Simulation summary

compound; symmetry; case; functional; remark; result
amorphous gallium zinc oxide with an atomic Ga:Zn ratio of 5:1; -; "Ga atom (neighbours O at 1.91, 1.92, 1.92, 1.94 and 2.07 Å; nearest metal Ga at 2.78 Å), non-defective cell, melt-quench realization 6"; HSE06 ΔSCF on r²SCAN geometries; "not checked against measurements; a learned potential made the glass"; core-level Ga 2p binding-energy shift (relative to its element's mean in the defect-free film) -0.04 eV
Mg3CdTe4; P-43m; Zr on Cd's site, an ordered alloy; HSE; -; emission width at 300 K (electron capture at charge +2) 0.31 eV
interstitial O near the a-HfO2/a-Al2O3 interface; -; distance to interface 2 = 0.9 Å, in a-Al2O3, CN(O) = 2 at q = +2, CN(Al) = 2 and CN(Hf) = 2 at q = -2; HSE; "one site in one model; shallow levels aren't counted; the defect moves or rebonds away from this site; its depth differs with its charge"; "stable charge with the Fermi level at the VBM of amorphous HfO2 2 e; stable charge with the Fermi level at the CBM of amorphous HfO2 -2 e"
amorphous In-Zn oxide (In:Zn = 1:5); -; "O atom (bonded to 4 Zn; 3.76 Å from the defect) at interstitial H (charge -1; as a hydroxyl; nearest metals Zn at 2.4 Å, Zn at 2.4 Å, Zn at 2.4 Å, Zn at 2.6 Å and Zn at 2.7 Å)"; r²SCAN; "such values missed their lab check; a learned potential made the glass; metals trap two of the electrons, and in HSE06 such forms are almost never as stable as charge +1; includes a lasting rearrangement of the glass"; "quadrupole coupling C_Q of ¹⁷O -1.58 MHz; field-gradient asymmetry η 0.73"
regular Si–Si linkage near the (001) Si/SiO2 interface (model #2); -; 1.9 Å into the Si from interface 1, total charge 0, reaction: Si-Si + NH3 → Si-NH2 + H-Si; HISS; "one path at one site in one model; an end point may not be fully relaxed; more than one step, with one saddle converged; the path dips below its start; not checked against measurements"; forward barrier 1.94 eV
zincblende ZnS; -; chlorine substitutional on sulfur complexed with a sulfur monovacancy, lowest-energy configuration for each charge state; DD-r²SCAN; "the pair may not be bound; not checked against measurements"; "relaxation volume (charge +3, Fermi level at the valence band top) 32.7 Å³; relaxation volume (charge +3, Fermi level at the conduction band bottom) 62.4 Å³; slope of the formation energy with tensile biaxial strain in the (001) plane (charge +3, Fermi level at the valence band top, minimum over orientations) -134 meV/%; slope of the formation energy with tensile biaxial strain in the (001) plane (charge +3, Fermi level at the valence band top, maximum over orientations) -129 meV/%; slope of the formation energy with tensile strain under uniaxial stress along [110] (charge +3, Fermi level at the valence band top, minimum over orientations) -69 meV/%; slope of the formation energy with tensile strain under uniaxial stress along [110] (charge +3, Fermi level at the valence band top, maximum over orientations) -64 meV/%"
amorphous indium gallium zinc oxide with an atomic ratio of In:Ga:Zn = 3:1:1; -; "Zn atom (with a share of the trapped electrons; neighbours O at 1.94, 2.10 and 2.41 Å; nearest metal Ga at 2.43 Å; 2.78 Å from the defect) at interstitial H (charge -1; as a hydroxyl; nearest metals In at 2.6 Å, Zn at 2.8 Å, In at 2.8 Å, In at 2.9 Å and In at 3.0 Å)"; LAK on r²SCAN geometries; "such values missed their lab check; a learned potential made the glass; it may ionize in a larger cell; metals trap two of the electrons, and in HSE06 such forms are almost never as stable as charge +1; includes a lasting rearrangement of the glass"; "quadrupole coupling C_Q of ⁶⁷Zn -31.0 MHz; field-gradient asymmetry η 0.74"
MoC; P-6m2; Pt migration by the vacancy mechanism, on C's site, paired with a vacancy of C, rich limits set by the pure elements or spontaneous vacancies, ignoring other compounds; optB86b-vdW on r²SCAN geometries; "the same calculation in r2SCAN missed its lab check; an upper bound; diffusion in real samples may be far faster"; "activation energy of diffusion with equilibrium vacancies (Mo-rich) 3.78 eV; activation energy of diffusion with equilibrium vacancies (C-rich) 4.23 eV"